Calculated properties

Formula, Case, Theory, Remark, Result
Ti substituting for Ni at the coincidence interface of Si-terminated NiSi2(111) with O-terminated α-quartz SiO2(0001), "areal solute density 1/0.88 nm⁻², commensurate 7:4 surface cells, θ = 19.1°, ε(SiO2) = 2.4%, 2.4%", RPBE, "the same calculation in r2SCAN missed its lab check; an idealized interface, with no sites tried inside the SiO2; the partner has distorted; the two sides sheared, so it depends on the coverage; the conductor would break within itself first; the bare oxygen-rich face may have a lower form", "Rice-Wang change in cleavage work per impurity atom (negative when embrittling), impurity left on the NiSi2 side of the cleaved interface -1.09 eV"
Ar segregated at the Σ9 (221)[1-10] symmetric tilt grain boundary in bcc Mo, Γ = 1/0.89 atoms/nm², r2SCAN, only its sign was checked against measurements, "change in ideal work of separation per segregant atom, Rice-Wang thermodynamic model, segregant at its most favourable site on either fracture surface (negative if embrittling) -5.74 eV; change in the Griffith work of interfacial separation due to the solute (most stable site on either fracture surface) -1.03 J/m2"
Si at the Σ5 (310)/[001] symmetric tilt GB in body-centred cubic Ta, Γ = 1/1.04 atoms/nm², r2SCAN, only its sign was checked against measurements; the host has moments that may be an artifact; the cut leaves faces that lie above the crystal's plain ones, "change in Griffith work of interfacial separation per solute atom (Rice-Wang, negative if embrittling), solute kept at the site where cleavage finds it -0.64 eV; ΔW_sep (solute at its as-cleaved surface site) -0.10 J/m2"
Al impurity at the Ru(0001)/Ti(0001) CSL interface, "1 solute per 1.01 nm², 16:13 surface unit cell match, twist angle 13.9°, Ti strain 2.2% and 2.2%", PBEsol, "the same calculation in r2SCAN missed its lab check; an idealized interface, with no sites tried inside the Ti; the conductor would break within itself first", "ΔW_sep per solute atom (Rice-Wang), solute on the Ru fracture surface, negative for embrittlement -0.81 eV"
Nb solute at the (10-13)[1-210] symmetrical tilt grain boundary in hcp Ru, Γ = 1/0.67 atoms/nm², r2SCAN, only its sign was checked against measurements; the host has moments that may be an artifact, "change in ideal work of separation per segregant atom, Rice-Wang thermodynamic model, segregant at its most favourable site on either fracture surface (negative if embrittling) 0.07 eV; change in the Griffith work of interfacial separation due to the solute (most stable site on either fracture surface) 0.02 J/m2"
magnesium at the coincidence-lattice interface of rhodium (111) with the tantalum-terminated (0001) face of WC-type TaN, "areal solute density 1/1.00 nm⁻², commensurate 16:13 surface cells, θ = 13.9°, ε(TaN) = 1.5%, 1.5%", PBEsol, "the same calculation in r2SCAN missed its lab check; an idealized interface, with no sites tried inside the TaN; the conductor would break within itself first", "Rice-Wang change in cleavage work per impurity atom (negative when embrittling), impurity left on the TaN side of the cleaved interface 0.07 eV"
Al on the Ni site at the (111) twin boundary in MnP-type NiSi, Γ = 1/1.14 atoms/nm², r2SCAN, not checked against measurements; the cut leaves faces that lie above the crystal's plain ones, "change in ideal work of separation per segregant atom, Rice-Wang thermodynamic model, segregant at its most favourable site on either fracture surface (negative if embrittling) -1.05 eV; change in the Griffith work of interfacial separation due to the solute (most stable site on either fracture surface) -0.15 J/m2; free surface segregation energy E_seg (bulk NiSi substitutional reference, solute in its lowest-energy site on either fracture surface, exothermic negative) -2.38 eV"
Fe at the coincidence interface of Cu(111) with Ru(0001), "one solute atom per 0.72 nm², matched at 13:12 surface cells, rotated by 16.1°, Ru strained by -2.7% and -2.7%", RPBE, "the same calculation in r2SCAN missed its lab check; an idealized interface, with no sites tried inside the Ru; the conductor would break within itself first", "ΔW_sep per solute atom (Rice-Wang), solute on the Ru fracture surface, negative for embrittlement 0.45 eV"
Sn_Ni substitutional defect at the Σ9 (221)[1-10] symmetric tilt GB in NiAl (CsCl type), Γ = 1/0.74 atoms/nm², PBEsol, not checked against measurements; the cut leaves faces that lie above the crystal's plain ones, "change in ideal work of separation per segregant atom, Rice-Wang thermodynamic model, segregant at its most favourable site on either fracture surface (negative if embrittling) -2.80 eV"
magnesium at the coincidence-lattice interface of iridium (111) with the tantalum-terminated (0001) face of WC-type TaN, "areal solute density 1/1.02 nm⁻², commensurate 16:13 surface cells, θ = 13.9°, ε(TaN) = 2.7%, 2.7%", r2SCAN, "this method missed its lab check; an idealized interface, with no sites tried inside the TaN; the host has moments that may be an artifact; the conductor would break within itself first", "Rice-Wang change in cleavage work per impurity atom (negative when embrittling), impurity left on the TaN side of the cleaved interface 0.19 eV; change in Griffith work of interfacial separation due to the solute, per unit area, solute on the TaN free surface after cleavage 0.03 J/m2"
Hf segregated at the Σ9 (221)[1-10] symmetric tilt grain boundary in fcc Cu, Γ = 1/0.77 atoms/nm², r2SCAN, only its sign was checked against measurements, "change in Griffith work of interfacial separation per solute atom (Rice-Wang, negative if embrittling), solute kept at the site where cleavage finds it 0.62 eV; ΔW_sep (solute at its as-cleaved surface site) 0.13 J/m2"
interstitial N at the coincidence interface of Si-terminated CoSi2(111) with two sheets of graphene, "area per solute 1.10 nm², commensurate at 3:7 surface cells, twist angle of 10.9°, in-plane strains of 0.1% and 0.1% in the graphene", RPBE+D4, "the same calculation in r2SCAN missed its lab check; an idealized interface, with no sites tried inside the graphene", "Rice-Wang change in cleavage work per impurity atom (negative when embrittling), impurity left on the CoSi2 side of the cleaved interface -0.01 eV"
Σ3 (111)[1-10] symmetric tilt CSL boundary in CsCl-type IrAl with Al substituted by Ta, Γ = 1/0.62 atoms/nm², PBEsol, not checked against measurements; the fracture surfaces are metastable, "change in ideal work of separation per segregant atom, Rice-Wang thermodynamic model, segregant at its most favourable site on either fracture surface (negative if embrittling) 0.41 eV"
Pt impurity at the Sigma 11 (113) symmetric tilt boundary about [1-10] in fcc Rh, Γ = 1/0.84 atoms/nm², r2SCAN, only its sign was checked against measurements, "change in ideal work of separation per segregant atom, Rice-Wang thermodynamic model, segregant at its most favourable site on either fracture surface (negative if embrittling) -0.23 eV; change in the Griffith work of interfacial separation due to the solute (most stable site on either fracture surface) -0.04 J/m2"
Ta substituting for Co at the coincidence interface of Si-terminated CoSi2(111) with N-terminated WC-type TaN(0001), "one solute atom per 0.86 nm², matched at 7:12 surface cells, rotated by 10.9°, TaN strained by -2.2% and -2.2%", r2SCAN, "this method missed its lab check; an idealized interface, with no sites tried inside the TaN; may depend strongly on the coverage; a lower structure may exist; the clean interface may be only metastable; the conductor would break within itself first; the fracture surfaces are metastable", "Rice-Wang change in cleavage work per impurity atom (negative when embrittling), impurity left on the CoSi2 side of the cleaved interface 2.41 eV; change in Griffith work of interfacial separation due to the solute, per unit area, solute on the CoSi2 free surface after cleavage 0.45 J/m2"
Ag at the coincidence interface of Ru(0001) with N-terminated WC-type TaN(0001), "one solute atom per 1.01 nm², matched at 16:13 surface cells, rotated by 13.9°, TaN strained by 2.2% and 2.2%", RPBE, "the same calculation in r2SCAN missed its lab check; an idealized interface, with no sites tried inside the TaN; the fracture surfaces are metastable", "ΔW_sep per solute atom (Rice-Wang), solute on the Ru fracture surface, negative for embrittlement -1.18 eV"
Al at the coincidence interface of Ir(111) with two sheets of graphene, "area per solute 0.83 nm², commensurate at 13:16 surface cells, twist angle of 13.9°, in-plane strains of -0.5% and -0.5% in the graphene", rev-vdW-DF2, "the same calculation in r2SCAN missed its lab check; an idealized interface, with no sites tried inside the graphene", Rice-Wang cohesion enhancement per segregant atom on the graphene fracture face (negative values indicate embrittlement) 4.02 eV
Sn segregated at the Σ9 (114)[1-10] symmetric tilt grain boundary in fcc Ir, Γ = 1/1.25 atoms/nm², RPBE, only its sign in r2SCAN was checked against measurements; the parted cell's thin grains changed as it relaxed, "change in ideal work of separation per segregant atom, Rice-Wang thermodynamic model, segregant at its most favourable site on either fracture surface (negative if embrittling) -1.70 eV"
W at the coincidence interface of Rh(111) with bcc Ta(110), "1 solute per 0.75 nm², 6:5 surface unit cell match, twist angle 19.5°, Ta strain -0.4% and -2.4%", r2SCAN, "this method missed its lab check; an idealized interface, with no sites tried inside the Ta; the host has moments that may be an artifact; the conductor would break within itself first", "ΔW_sep per solute atom (Rice-Wang), solute on the Ta fracture surface, negative for embrittlement 2.91 eV; work of separation with solute minus that without, per area (solute on the Ta side of the fracture) 0.62 J/m2"
niobium at the coincidence-lattice interface of copper (111) with the tantalum-terminated (0001) face of WC-type TaN, "areal solute density 1/0.66 nm⁻², commensurate 4:3 surface cells, θ = 30°, ε(TaN) = -0.6%, -0.6%", RPBE, "the same calculation in r2SCAN missed its lab check; an idealized interface, with no sites tried inside the TaN; the conductor would break within itself first", "ΔW_sep per solute atom (Rice-Wang), solute on the Cu fracture surface, negative for embrittlement 0.74 eV"
Ru substituting for Sc at the coincidence interface of Al3Sc(111) with N-terminated WC-type TaN(0001), "one solute atom per 0.87 nm², matched at 1:4 surface cells, rotated by 0°, TaN strained by -1.6% and -1.6%", r2SCAN, "this method missed its lab check; an idealized interface, with no sites tried inside the TaN; the conductor would break within itself first; the fracture surfaces are metastable", "Rice-Wang change in cleavage work per impurity atom (negative when embrittling), impurity left on the Al3Sc side of the cleaved interface -0.79 eV; change in Griffith work of interfacial separation due to the solute, per unit area, solute on the Al3Sc free surface after cleavage -0.15 J/m2"
Mo at the coincidence-lattice interface between Cu(111) and Si-terminated 3C-SiC(111), "areal solute density 1/0.72 nm⁻², commensurate 13:9 surface cells, θ = 13.9°, ε(SiC) = -1.4%, -1.4%", PBEsol, "the same calculation in r2SCAN missed its lab check; an idealized interface, with no sites tried inside the SiC; the conductor would break within itself first; includes a transfer of charge that parted faces wouldn't have", "Rice-Wang change in cleavage work per impurity atom (negative when embrittling), impurity left on the SiC side of the cleaved interface 0.77 eV"
Cl in place of Si at the CoSi(001) (B20)/Ru(0001) coincidence interface, "1 solute per 0.96 nm², 5:15 surface unit cell match, twist angle 11.6°, Ru strain 2.5% and -1.4%", PBEsol, "the same calculation in r2SCAN missed its lab check; an idealized interface, with no sites tried inside the Ru; the interface was relaxed in a higher electronic state; the conductor would break within itself first", "Rice-Wang change in cleavage work per impurity atom (negative when embrittling), impurity left on the CoSi side of the cleaved interface -3.16 eV"
W substituting for Si at the coincidence interface of C54 TiSi2(001) with bcc Ta(110), "one solute atom per 1.18 nm², matched at 6:15 surface cells, rotated by 10.7°, Ta strained by 1.6% and 0.2%, with a the shortest axis and c the longest", PBEsol, "the same calculation in r2SCAN missed its lab check; an idealized interface, with no sites tried inside the Ta; the conductor would break within itself first", "Rice-Wang change in cleavage work per impurity atom (negative when embrittling), impurity left on the TiSi2 side of the cleaved interface 0.42 eV"
Ca at the coincidence interface of Cu(111) with bcc Ta(110), "1 solute per 0.78 nm², 14:10 surface unit cell match, twist angle 10.2°, Ta strain 3.1% and -2.7%", PBEsol, "the same calculation in r2SCAN missed its lab check; an idealized interface, with no sites tried inside the Ta; the conductor would break within itself first", "ΔW_sep per solute atom (Rice-Wang), solute on the Cu fracture surface, negative for embrittlement -1.91 eV"
P substituting for Ti at the coincidence interface of C54 TiSi2(001) with Ru(0001), "one solute atom per 0.79 nm², matched at 1:3 surface cells, rotated by 29.9°, Ru strained by 2% and 1.4%, with a the shortest axis and c the longest", PBEsol, "the same calculation in r2SCAN missed its lab check; an idealized interface, with no sites tried inside the Ru; the conductor would break within itself first", "Rice-Wang change in cleavage work per impurity atom (negative when embrittling), impurity left on the TiSi2 side of the cleaved interface -1.38 eV"
Ca segregant at the N-terminated Cu(111)/TiN(111) coincidence interface, "areal solute density 1/0.66 nm⁻², commensurate 4:3 surface cells, θ = 30°, ε(TiN) = -2.4%, -2.4%", r2SCAN, "this method missed its lab check; an idealized interface, with no sites tried inside the TiN; may depend strongly on the coverage; the two sides sheared, so it depends on the coverage", "ΔW_sep per solute atom (Rice-Wang), solute on the Cu fracture surface, negative for embrittlement -0.48 eV; work of separation with solute minus that without, per area (solute on the Cu side of the fracture) -0.12 J/m2"
Co segregated to the coincidence interface between Ir(111) and TiN(001), "areal solute density 1/1.02 nm⁻², commensurate 16:11 surface cells, θ = 4.3°, ε(TiN) = 3.6%, 0.3%", RPBE, "the same calculation in r2SCAN missed its lab check; an idealized interface, with no sites tried inside the TiN", "ΔW_sep per solute atom (Rice-Wang), solute on the Ir fracture surface, negative for embrittlement -0.03 eV"
Zn at the coincidence interface of Mo(110) with Ti(0001), "one solute atom per 1.05 nm², matched at 15:14 surface cells, rotated by 0.4°, Ti strained by 1.4% and -0.6%", RPBE, "the same calculation in r2SCAN missed its lab check; an idealized interface, with no sites tried inside the Ti; the partner has distorted; may depend strongly on the coverage; the host has moments that may be an artifact", "ΔW_sep per solute atom (Rice-Wang), solute on the Ti fracture surface, negative for embrittlement 0.07 eV"
sulfur at the coincidence-lattice interface between the (001) faces of W and TiN, "areal solute density 1/0.80 nm⁻², commensurate 8:9 surface cells, θ = 45°, ε(TiN) = -0.2%, -0.2%", r2SCAN, "this method missed its lab check; an idealized interface, with no sites tried inside the TiN", "ΔW_sep per solute atom (Rice-Wang), solute on the W fracture surface, negative for embrittlement -2.78 eV; work of separation with solute minus that without, per area (solute on the W side of the fracture) -0.55 J/m2"
Mn at a Ni site of the [001] Σ5 (310) symmetric tilt grain boundary in C1 (CaF2-type) NiSi2, Γ = 1/0.92 atoms/nm², RPBE, not checked against measurements; the fracture surfaces are metastable; the cut leaves faces that lie above the crystal's plain ones, "change in ideal work of separation per segregant atom, Rice-Wang thermodynamic model, segregant at its most favourable site on either fracture surface (negative if embrittling) 0.21 eV"
Si at the coincidence interface of Ru(0001) with β-Si3N4(0001), "one solute atom per 1.58 nm², matched at 25:3 surface cells, rotated by 30°, Si3N4 strained by 2.6% and 2.6%", r2SCAN, "this method missed its lab check; an idealized interface, with no sites tried inside the Si3N4; the fracture surfaces are metastable; includes a transfer of charge that parted faces wouldn't have", "Rice-Wang change in cleavage work per impurity atom (negative when embrittling), impurity left on the Si3N4 side of the cleaved interface 1.43 eV; change in Griffith work of interfacial separation due to the solute, per unit area, solute on the Si3N4 free surface after cleavage 0.14 J/m2"